formula, space group, system, method, result
BaCu7Tl3P16, "P-43n, #218", "temperature: 300, mass of: Tl, mass: 70.0", "Boltzmann equation in r²SCAN, with Tl's mass set to 70", "mean lattice thermal conductivity at 300 K by the Boltzmann equation in r2SCAN, with one element's mass changed 2.34 W/(m K); lattice thermal conductivity in its best direction at 300 K by the Boltzmann equation in r2SCAN, with one element's mass changed 2.34 W/(m K); lattice thermal conductivity in its worst direction at 300 K by the Boltzmann equation in r2SCAN, with one element's mass changed 2.34 W/(m K); ratio of the best direction's lattice thermal conductivity to the worst's at 300 K by the Boltzmann equation in r2SCAN, with one element's mass changed 1.00; mean lattice thermal conductivity with one isotope of each element at 300 K by the Boltzmann equation in r2SCAN, with one element's mass changed 2.35 W/(m K); mean width of the phonons, as a share of their frequency, at 300 K by the Boltzmann equation in r2SCAN, with one element's mass changed 1.8 %"
LiSr2RhH6, Fm-3m, -, PBEsol, formation energy -0.6 eV per atom
NaRhSeS, "P3m1, #156", -, r2SCAN, magnetic moment 0.0 μB per atom
Ba2AuSb, "Fm-3m, #225", -, HSE06, "electronic permittivity 14.59; lowest optical vibration at Γ 40 cm⁻¹; highest vibration at Γ, with the longitudinal shift 124 cm⁻¹"
Cu2Zr2Te5, "P-3m1, #164", -, r2SCAN, density 6.13 g/cm³; energy above competing phases 42 meV/atom; cohesive energy 4.11 eV/atom; states at Fermi level 0.21 per eV per atom
K2LiBAs2, "Immm, #71", -, r²SCAN+rVV10, volume 27 Å³ per atom
Mn3AgAu, "P4/nmm, #129", -, "r²SCAN, from the Fermi surface", mean plasma frequency 4.20 eV
sodium manganate(VII) (NaMnO4), "I41/a, #88", -, "r²SCAN, of the electrons alone, at long wavelengths", refractive index 1.816; birefringence 0.069
La3Cd5Zn, P-62m, -, r2SCAN, volume 26 Å³ per atom
NbPS, "Immm, #71", -, r²SCAN+rVV10, width of the hyperbolic range of photon energy 0.16 eV; chroma C* 2; lightness L* 72; redness a* -1; yellowness b* -2; least plasma energy over polarisations 1.74 eV
Li2CuSi, "F-43m, #216", -, r2SCAN, computed band gap 0.0 eV
Tl3VO4, Imm2, -, the Bethe-Salpeter equation (on r²SCAN's bands), total oscillator strength of the first bright exciton 1.88 per nm³; best-polarised oscillator strength of the first bright exciton 5.6 per nm³; binding energy of the lowest singlet exciton by the Bethe-Salpeter equation 0.379 eV; height of the first bright exciton above the lowest singlet 0.000 meV